{"formula": "amorphous InGaZnO4 (cooled at 3 K/ps)", "case": "O atom (bonded to 2 Ga and 1 Zn; to 2 Ga and 2 Zn without the defect; 3.65 Å from the defect) at an O vacancy holding two H (charge +2; as one H on metal and a hydroxyl; the missing O was bonded to 3 Ga; nearest metals Ga at 1.6 Å, Ga at 2.1 Å, Ga at 2.7 Å, Ga at 2.9 Å and In at 3.4 Å)", "xc": "DFT-r2SCAN", "remark": "not checked against measurements; a learned potential made the glass; includes a lasting rearrangement of the glass; without the cell's charged background, about 0.2 eV higher per unit of positive charge; with the core hole its sign may differ", "initial-state O 1s binding-energy shift (relative to its element's mean in the defect-free film) [eV]": 0.51, "initial-state O 1s binding-energy shift (relative to the same atom without the defect) [eV]": -0.21}
{"formula": "α-cristobalite SiO₂(101) surface with 4.9 single silanols/nm²", "case": "etch step (*O)3SiH + HF(g) + H2O(g) → (*O)2SiHF + *OH + H2O(g) (HF breaking the Si-O back bond, with H2O as the proton's relay), lateral cell size: 1.63 nm²", "xc": "RPBE//r2SCAN+rVV10", "remark": "not checked against measurements", "co-adsorption energy of both molecules before reaction (negative if bound) [eV]": -0.79, "reaction energy (from the separated reactants to the separated products) [eV]": 0.53, "reaction energy (from the separated reactants to the separated products, at the best site found) [eV]": -0.14, "reaction energy (from the separated reactants to the adsorbed products, before desorption) [eV]": 0.30}